Calculated properties

DFT-LDA predicts that a Si-on-C substitution in GaTi2C MAX phase (P63/mmc) (25% Si-doped) has an electronic density of states near the Fermi level (within about 0.4 eV) of 0.564 states/eV per atom.

DFT (PBEsol) predicts that a Cd-on-Al substitution (next to 3 Al, 2 Ni and 3 Pt) in Al4Cu2Ni3Pt (P3m1) (1-in-16 replacement) has an electronic density of states near the Fermi level (within about 0.4 eV) of 0.490 states/eV per atom.

DFT (PBEsol) gives Ni substituting for Co (site 3 of 3) in Co3Al4 (R3m) (8.33% Ni) an electronic density of states near the Fermi level (within about 0.4 eV) of 0.765 states/eV per atom, a spin polarisation in the vicinity of the Fermi level of -33.73 %, a net μ_spin per cell of 10.89 μB and a highest spin moment of any atom of 1.365 μB.

DFT (PBEsol) gives an Ag-on-Pt substitution (next to 6 Zn) in Zn5Pt5La2 (Pmmm) (1-in-10 replacement) an electronic density of states near the Fermi level (within about 0.4 eV) of 0.485 states/eV per atom.

DFT (PBEsol) gives a neutral Au-site vacancy in SnCu4Au (F-43m) (24-atom supercell) an electronic density of states near the Fermi level (within about 0.4 eV) of 0.383 states/eV per atom.

r2SCAN meta-GGA gives VBa2S4 (P21/m) an electronic density of states near the Fermi level (within about 0.4 eV) of 0.269 states/eV per atom, a spin polarisation in the vicinity of the Fermi level of 99.20 % and a highest spin moment of any atom of 0.981 μB.

r²SCAN+rVV10 predicts that a neutral Ga vacancy (12-fold site) in BaNi4Ga6 (P-6m2) (33-atom cell) has an electronic density of states near the Fermi level (within about 0.4 eV) of 0.452 states/eV per atom.

DFT (PBEsol) predicts that a neutral Sb-on-Hf antisite in HfSb2 (P4/nmm) (24-atom cell) has an electronic density of states near the Fermi level (within about 0.4 eV) of 0.383 states/eV per atom.

r²SCAN+SOC predicts that GaV2Ta (P4/mmm) has an electronic density of states near the Fermi level (within about 0.4 eV) of 0.801 states/eV per atom.

r²SCAN+rVV10+SOC gives a neutral Al-on-Rh antisite in TiRh4Zn2Al (P4/mmm) (32-atom cell) an electronic density of states near the Fermi level (within about 0.4 eV) of 0.270 states/eV per atom.

DFT-LDA gives Sr3Si5 (P31m) an electronic density of states near the Fermi level (within about 0.4 eV) of 0.337 states/eV per atom.

r2SCAN meta-GGA predicts that InPd4Sr (F-43m) has an electronic density of states near the Fermi level (within about 0.4 eV) of 0.420 states/eV per atom.

HSE06 hybrid DFT predicts that a neutral Pt-site vacancy (next to 8 Al and 2 Ir) in Al8CuPt2Ir (C222) (36-atom supercell) has an electronic density of states near the Fermi level (within about 0.4 eV) of 0.335 states/eV per atom.

mBEEF predicts that Zr2Sn2FeCo (P4212) has an electronic density of states near the Fermi level (within about 0.4 eV) of 0.595 states/eV per atom, a spin polarisation in the vicinity of the Fermi level of -22.95 % and a highest spin moment of any atom of 1.915 μB.

r2SCAN meta-GGA gives Mn on a lattice site in fcc copper (12.5% Mn-doped) an electronic density of states near the Fermi level (within about 0.4 eV) of 0.330 states/eV per atom, a spin polarisation in the vicinity of the Fermi level of -12.24 %, a net μ_spin per cell of 4.186 μB and a highest spin moment of any atom of 3.972 μB.

GAM gives Bi substituting for Ti in anti-CdI2-type Ti2O (P-3m1) (1 in 18) an electronic density of states near the Fermi level (within about 0.4 eV) of 0.537 states/eV per atom.

HSE06 hybrid DFT predicts that Sc2IrCo (Fm-3m) has an electronic density of states near the Fermi level (within about 0.4 eV) of 0.351 states/eV per atom, a spin polarisation in the vicinity of the Fermi level of -18.08 % and a highest spin moment of any atom of 1.571 μB.

DFT-LDA gives lutetium dodecaboride (Fm-3m) an electronic density of states near the Fermi level (within about 0.4 eV) of 0.075 states/eV per atom.

mTASK gives Ti substituting for Nb in Nb8Fe2PdSb4 (C2) (1 in 16) an electronic density of states near the Fermi level (within about 0.4 eV) of 0.619 states/eV per atom.

r²SCAN+D3(BJ)-ATM predicts that Ca2CuGe2 (C2/m) has an electronic density of states near the Fermi level (within about 0.4 eV) of 0.316 states/eV per atom.

r²SCAN+D3(BJ) predicts that BaZnBiSb (C2/m) has an electronic density of states near the Fermi level (within about 0.4 eV) of 0.198 states/eV per atom.

r2SCAN meta-GGA gives a Ge-on-Ga substitution (site 1 of 3) in Ga3MgCa4 (P4/mmm) (1-in-12 replacement) an electronic density of states near the Fermi level (within about 0.4 eV) of 0.428 states/eV per atom.

DFT (PBEsol) predicts that In2Mn2Nb3Ta (I4/mmm) has an electronic density of states near the Fermi level (within about 0.4 eV) of 0.736 states/eV per atom and a ΔE_mix vs. P4/mmm Nb2MnIn and P4/mmm Ta2MnIn of -0.740 meV atom⁻¹.

r2SCAN meta-GGA gives Hf4Ni4BiSb3 (Fmm2) (remark: doubtful: the average over energy may be far from the value at the Fermi level itself, and can even change the other way) an electronic density of states near the Fermi level (within about 0.4 eV) of 0.542 states/eV per atom.

MS0 gives Nb2ZrP (Cmcm) an electronic density of states near the Fermi level (within about 0.4 eV) of 0.498 states/eV per atom.

HSE12 gives neutral interstitial Si in ZnPt7Si2 (I4/mmm) (30-atom supercell) an electronic density of states near the Fermi level (within about 0.4 eV) of 0.246 states/eV per atom.

rVV10 gives the neutral Li interstitial in Hf2S2SeTe (P1) (24-atom supercell) (remark: doubtful: it relaxed to a cell whose proportions differ from the given one's by over 8%) an electronic density of states near the Fermi level (within about 0.4 eV) of 0.284 states/eV per atom.

BEEF-vdW predicts that Cu3Ni4Ti (Fmmm) has an electronic density of states near the Fermi level (within about 0.4 eV) of 0.627 states/eV per atom.

DFT (PBEsol) predicts that K3Sb2 (C2/c) has an electronic density of states near the Fermi level (within about 0.4 eV) of 0.676 states/eV per atom.

r²SCAN+SOC gives a Sb-on-S substitution (next to 3 Cu and 1 Ge) in copper germanium sulfide (Imm2) (1-in-15 replacement) an electronic density of states near the Fermi level (within about 0.4 eV) of 0.202 states/eV per atom.

r2SCAN meta-GGA predicts that Li substituting for Zn (next to 4 Ta and 8 Zn) in TaCuZn2 (P4mm) (1 in 16) has an electronic density of states near the Fermi level (within about 0.4 eV) of 0.412 states/eV per atom.

optB88-vdW predicts that InTi2N (P63/mmc) has an electronic density of states near the Fermi level (within about 0.4 eV) of 0.540 states/eV per atom.